Q: What does r2SCAN+rVV10 give for KPtSb2 [Cmcm, No. 63]?
A: The formation energy is -0.48 eV per atom.

Task: estimate the r2SCAN result for orthorhombic ZnGeN2 [Pna21, No. 33].
Answer: density 6.07 g/cm³ and cohesive energy 4.07 eV/atom

Task: estimate the r2SCAN result for pyrochlore In2Ru2O7 (331) (remark: may be polar).
Answer: surface energy 1.47 J/m²

Task: estimate the derived from HSE06, and from the study of doping limits (r2SCAN+rVV10, against HSE06's band edges) result for HgCdTeSe [Cc, No. 9].
Answer: span between the two doping limits 1.47 eV

Q: What does r2SCAN give for the (10-12) surface of La5Sn3C [P63/mcm]?
A: The work function is 2.61 eV.

Task: estimate the HSE06 result for SrAg2GeSe4 [I222].
Answer: calculated band gap 0.79 eV

Q: What does r2SCAN+rVV10, against HSE06's band edges give for H in an interstitial position in As2O3 [P21, No. 4]?
A: The defect's deepest level, from the nearer band edge is 1.92 eV, the defect's donor level, below the conduction-band bottom is 1.92 eV, the defect's acceptor level, above the valence-band top is 2.48 eV and the formation energy of interstitial H⁺ at the valence-band top is -0.67 eV.

Task: estimate the HSE06 result for Mg2GeSiN4 [Pc, No. 7].
Answer: complexity factor of the electrons in HSE06 1, electron mass in HSE06, in the lightest direction 0.31 mₑ, electron mass in HSE06, in the heaviest direction 0.32 mₑ, least vertical distance from the electrons' band to the next, near its edge, in HSE06 1.75 eV, assured complexity factor of the electrons in HSE06 1 and assured density-of-states mass of the electrons in HSE06 0.31 mₑ

Task: estimate the r2SCAN result for Re2Fe7 [C2/m, No. 12].
Answer: volume 12.2 Å³ per atom

Task: estimate the r2SCAN result for BaPd4P2 (010) [Cmmm, No. 65].
Answer: adsorption energy of whole H2S in r2SCAN -0.61 eV

Task: estimate the r2SCAN result for Sc16Ge7SbSe32 (100) [P-43m, No. 215].
Answer: surface energy 0.37 J/m²

Task: estimate the r2SCAN result for Nb3Be3C [Fd-3m, No. 227].
Answer: net magnetic moment 0.00 μB per atom